With r2SCAN meta-GGA, we obtain for the Bi2CaO6(0001) surface [P-31m] (on: anion) a H adsorption energy at an anion site of -1.08 eV. With r2SCAN+U, we obtain for the Mn3O25P6Si2(10-14) surface [R-3c] a H adsorption energy at an anion site of -3.16 eV. Calculations on the Ni3O4(2 0 1) surface [Cmmm] (on: anion) with r2SCAN+U yield a H adsorption energy at an anion site of -2.04 eV. Calculations on the (010) surface of VMoO2 [Pc] with r2SCAN+U yield a H adsorption energy at an anion site of 0.02 eV. With r2SCAN meta-GGA, we obtain for the CuNdO3(1 1 1) surface [C2/m] a H adsorption energy at an anion site of -1.45 eV. With r2SCAN meta-GGA, we obtain for the CrGd2Mo2O12(1 1 0) surface [Pba2] (on: anion) a H adsorption energy at an anion site of -0.89 eV. Calculations on the CoLiO7P2(2 0 -1) surface [C2] with r2SCAN+U yield a H adsorption energy at an anion site of -2.87 eV. Calculations on the CaCrO4(1 0 0) surface [I41/amd] (on: anion) with r2SCAN+U yield a H adsorption energy at an anion site of -0.59 eV. With r2SCAN+U, we obtain for the MoO6Te(01-12) surface [R-3] (on: anion) a H adsorption energy at an anion site of -1.01 eV. With r2SCAN+U, we obtain for the O15SrV10(0 0 1) surface [Cmce] a H adsorption energy at an anion site of -0.43 eV. Calculations on the CuLa12Ni5O24(1 0 0) surface [P-1] (on: anion) with r2SCAN+U yield a H adsorption energy at an anion site of -1.24 eV. With r2SCAN meta-GGA, we obtain for the (10-1) surface of Bi5Nb2O12 [C2/m] a H adsorption energy at an anion site of 0.12 eV. Calculations on the O13Sr5V3(0001) surface [P63/m] (on: anion) with r2SCAN+U yield a H adsorption energy at an anion site of -2.81 eV. With r2SCAN+U, we obtain for the Fe2O16Se4Zn(0 0 1) surface [P-1] (on: anion) a H adsorption energy at an anion site of -0.65 eV. Calculations on the (11-1) surface of MnTiO4 [P21/c] (on: anion) with r2SCAN+U yield a H adsorption energy at an anion site of -2.67 eV. With r2SCAN+U with 0 eV on Cr, we obtain for the (110) surface of Cr2MoO6 [P42/mnm] (on: anion, u: Cr 0) a H adsorption energy at an anion site of -1.90 eV. Calculations on the (001) surface of Ca5V3O13 [P-1] with r2SCAN+U yield a H adsorption energy at an anion site of 0.29 eV. Calculations on the Ca3CeKO13V3(0 1 0) surface [P-1] (on: anion) with r2SCAN+U yield a H adsorption energy at an anion site of -0.94 eV. Calculations on the CuNd3O6(1 1 1) surface [C2/m] (on: anion) with r2SCAN meta-GGA yield a H adsorption energy at an anion site of -1.64 eV. Calculations on the trirutile-type Bi2MgO6(1 1 0) surface (on: anion) with r2SCAN meta-GGA yield a H adsorption energy at an anion site of -2.75 eV. Calculations on the (-111) surface of La16CuNi7O32 [P-1] (on: anion) with r2SCAN+U yield a H adsorption energy at an anion site of -1.35 eV. With r2SCAN+U, we obtain for the CuMg30MnO32(1 0 0) surface [P4/mmm] a H adsorption energy at an anion site of 0.44 eV. Calculations on the (11-2) surface of Sm2MnScO6 [P21/c] (on: anion) with r2SCAN+U yield a H adsorption energy at an anion site of -1.11 eV. With r2SCAN+U+rVV10, we obtain for the AgCa7O32W8(0 0 1) surface [P-4] (on: anion) a H adsorption energy at an anion site of -1.86 eV. Calculations on the O25SnV9(0 0 1) surface [P-1] (on: anion) with r2SCAN+U yield a H adsorption energy at an anion site of -2.98 eV. With r2SCAN meta-GGA, we obtain for the CrLu2O6(3 1 0) surface [C2/c] (on: anion) a H adsorption energy at an anion site of -1.77 eV. Calculations on the O48Ti19V4(0 1 0) surface [C2/m] (on: anion) with r2SCAN+U yield a H adsorption energy at an anion site of -1.71 eV. Calculations on the brannerite CeO6Ti2(1 1 0) surface (on: anion) with r2SCAN+U yield a H adsorption energy at an anion site of -0.91 eV. With r2SCAN meta-GGA, we obtain for the BiHfLaO6(0001) surface [P312] (on: anion) a H adsorption energy at an anion site of -1.28 eV. Calculations on the In4Nb5NiO20(0 1 0) surface [P2/c] with r2SCAN meta-GGA yield a H adsorption energy at an anion site of -2.91 eV. Calculations on the O10Sm2Th2U(0001) surface [R-3m] (on: anion) with r2SCAN meta-GGA yield a H adsorption energy at an anion site of -1.00 eV. With r2SCAN meta-GGA, we obtain for the BiGaO8Sn2(0 1 0) surface [Immm] (on: anion) a H adsorption energy at an anion site of -1.75 eV.